First-principles data

PET-OMAD-S+D3(BJ) (machine-learned potential) predicts that InGa3Al2N6 (Pmm2) has a shear modulus (Hill average) of 90.53 GPa, a Young's modulus (Hill average) of 233.0 GPa, a Poisson's ratio (Hill average) of 0.287, a Vickers hardness (empirical estimate) of 13.67 GPa, a longitudinal speed of sound in a polycrystal of 7.372 km/s and a transverse speed of sound in a polycrystal of 4.031 km/s.
SOGGA gives monoclinic Ti2Ni3 (C2/m, No. 12) a density of states within about 0.2 eV of the Fermi level of 0.937 states/eV per atom.
SevenNet-l3i5 (machine-learned potential) predicts that LaAgMo2O8 (I-4) (+1.5% biaxial strain in the (001) plane) has an energy relative to the unstrained cell of 2.063 meV/atom and a mean in-plane stress, positive in tension of 1.461 GPa.
r²SCAN+rVV10 gives monoclinic VSnSSe3 (Cm, No. 8) (constrained to the ZrSnSSe3 lattice) a density of states within about 0.2 eV of the Fermi level of 0.341 states/eV per atom, a spin polarisation near the Fermi level of 92.72 % and a largest spin moment on one atom of 1.521 μB.
MACE-MPA-0 (machine-learned potential) gives tetragonal CaZnAl6 (P4/mmm, No. 123) an elastic constant C44 of 30.34 GPa, a Poisson's ratio (Hill average) of 0.304, a longitudinal speed of sound in a polycrystal of 5.728 km/s, a transverse speed of sound in a polycrystal of 3.037 km/s and an elastic Debye temperature of 374.4 K.
HSE06+BSE gives monoclinic InGaP2O8 (C2, No. 5) a binding energy of the lowest direct exciton of 1.521 eV, an energy of the lowest bright exciton of 4.563 eV and a refractive index at 589 nm with excitons of 1.622.
DFT (PBEsol) gives tetragonal HfVTi2N4 (I4/mmm, No. 139) (remark: not the ground state; doubtful) a lowest optical phonon at the zone centre (negative if imaginary) of 137.3 cm⁻¹.
DFT (PBEsol) predicts that CaAgSn3 (I4mm) has a density of 6.256 g/cm³, a mean distance to the nearest neighbour of 2.875 Å, a lattice constant a of 4.871 Å, a lattice constant c of 11.28 Å and a mean distance from the Ca site to its 17 nearest neighbours of 3.730 Å.
OFR2 predicts that monoclinic CdZn3SeS2Te (Cm, No. 8) has a formation energy of -0.7 eV/atom.
HSE06 hybrid DFT predicts that AlB2N3 (Cm) (at 4 GPa) has a calculated band gap of 4.0 eV.
PBEsol+DMFT gives orthorhombic MnRu (Pmma, No. 51) a largest lasting moment of a d shell in the paramagnet of 0.581 μB, a largest instantaneous moment of a d shell of 2.197 μB and a mass enhancement of the quasiparticles of 1.531.
DFT (PBEsol) gives hexagonal YRuAl (P-6m2, No. 187) (constrained to the YRuGa lattice) a resistivity times mean free path, ρλ (in the basal plane) of 8.814 10⁻¹⁶ Ω m² and a resistivity times mean free path, ρλ (along c) of 19.62 10⁻¹⁶ Ω m².
r2SCAN meta-GGA gives monoclinic Sr2Cd4AlInSi2 (C2, No. 5) (1 GPa) a lowest optical phonon at the zone centre (negative if imaginary) of 50.85 cm⁻¹.
When unstrained Sr3Al2O6 (Pa-3) is measured, the band gap is 6.3 eV. B3PW91 gives tetragonal Sr3Al2O6 (tristrontium aluminate) (I4/mmm, No. 139) (+0.8% (001) biaxial strain) a calculated smallest direct gap of 4.262 eV.
WC predicts that tetragonal BaLa2Hg3 (P4/mmm, No. 123) has a volume of 29 Å³/atom.
HSE06 hybrid DFT predicts that InGa3PSb2As (Pmm2) has a lattice constant a of 4.225 Å, a lattice constant b of 8.405 Å, a lattice constant c of 5.974 Å, a density of 5.271 g/cm³, a mean distance to the nearest neighbour of 2.514 Å and a shortest distance from P to its first shell of neighbours of 2.427 Å.
OFR2 predicts that rhombohedral SrAg2Ga (R-3m, No. 166) (+1.6% strain along the [1-100] axis, no transverse cell relaxation) has a density of states within about 0.2 eV of the Fermi level of 0.489 states/eV per atom and a mean Fermi velocity of 6.857 10⁵ m/s.
WC predicts that Ti2PtIn (P4/mmm) has a density of states within about 0.2 eV of the Fermi level of 1.108 states/eV per atom and a mean Fermi velocity of 3.444 10⁵ m/s.
r2SCAN meta-GGA predicts that rhombohedral ordered Zr0.5Ti0.5N (R-3m, No. 166) has a formation energy of -1.9 eV/atom.
HSE06 hybrid DFT gives Ge5Se6 (C2/m) a formation energy of -0.1 eV/atom.
r2SCAN meta-GGA gives tetragonal LiHg2BSe4 (I-4, No. 82) an electron effective mass of 0.15 m_e.
DFT (PBEsol) gives cubic Sc6Sn2C (Fm-3m, No. 225) a formation energy of -0.7 eV/atom.
Measurements on SiC (3C, F-43m) at ambient pressure find a smallest direct gap of 6.0 eV (298 K). mTASK gives orthorhombic SiC (carborundum) (Imm2, No. 44) (10 GPa) a calculated smallest direct gap of 2.214 eV.
r2SCAN meta-GGA predicts that LaCu2Si3 (P6/mmm) has a calculated band gap of 0.0 eV.